DFT results

EAM (force field) gives FeCo₄Pd₃Pt₂ (space group Pmmm) a cell volume per atom of 13.0 Å3/atom.
GGA-PBEsol predicts that Ti₄CrPd₃ (space group P4/mmm) has a cell volume per atom of 14.7 Å3/atom.
MACE-MPA-0 (machine-learned potential) gives NiAu₄Sn₁₀ (space group R3̄m) a cell volume per atom of 25.2 Å3/atom.
rVV10 gives TaMoS₃Se (space group Pmc2₁) a cell volume per atom of 20.1 Å3/atom.
GGA-PBEsol gives ordered Hg₀.₇₅Zn₀.₂₅Te (space group I4̄2m) a cell volume per atom of 32.7 Å3/atom.
r²SCAN gives LaYCu₂O₄ (space group P3̄m1) a cell volume per atom of 16.7 Å3/atom.
N12 gives In₄AlAsSb₄ (space group Cm) a cell volume per atom of 32.2 Å3/atom.
PET-OMAD-S (machine-learned potential) predicts that Cu₁₂Ga₃Ge (space group Fmm2) has a cell volume per atom of 12.1 Å3/atom.
r²SCAN+rVV10 predicts that Sc₂In₂GaN₅ (space group C2/m) has a cell volume per atom of 11.4 Å3/atom.
MACE-MPA-0 (machine-learned potential) predicts that AuAg₄ (space group I4/mmm) has a cell volume per atom of 18.0 Å3/atom.
r²SCAN predicts that Bi2Sb2Te3 (space group R-3m) has a cell volume per atom of 34.4 Å3/atom.
WC predicts that Y8CoAgAu (space group Cm) has a cell volume per atom of 25.4 Å3/atom.
GGA-PBEsol gives MoPtNi₂ (space group I4/mmm) a cell volume per atom of 12.7 Å3/atom.
GGA-PBEsol gives Ca2Fe2P2CN (space group Imma) a cell volume per atom of 13.5 Å3/atom.
r²SCAN gives beta-NaN₃ a cell volume per atom of 14.3 Å3/atom.
GGA-PBEsol gives Sc2RuZn2 (space group I4/mmm) a cell volume per atom of 16.5 Å3/atom.
GGA-PBEsol predicts that BaIr₂GaSn (space group P4/nmm) has a cell volume per atom of 21.2 Å3/atom.
GGA-PBEsol predicts that Sr₂Pd₂In₃ (space group C2/m) has a cell volume per atom of 24.4 Å3/atom.
HSE gives KTl2Br3 (space group Immm) a cell volume per atom of 38.1 Å3/atom.
r²SCAN+rVV10 gives Mn₂Fe₄MgZnN₂ (space group I4/mmm) a cell volume per atom of 11.6 Å3/atom.
PET-OMAD-S (machine-learned potential) gives In₂AlGa₅P₆Sb₂ (space group Cm) a cell volume per atom of 23.5 Å3/atom.
HSE gives TiNiGe half-Heusler a cell volume per atom of 14.7 Å3/atom.
GGA-PBEsol predicts that pyrite-type GeN₂ has a cell volume per atom of 8.6 Å3/atom.
GGA-PBEsol predicts that NaBeZn3P3 (space group Cm) has a cell volume per atom of 17.2 Å3/atom.